First-principles data

Q: What does PBEsol give for Pb (space group Fm-3m) (mu star: 0.09)?
A: The logarithmic mean energy of the phonons that couple is 5.5 meV.

Q: What does PBEsol give for Pb3Bi (space group Pm-3m) (mu star: 0.09)?
A: The logarithmic mean energy of the phonons that couple is 4.8 meV.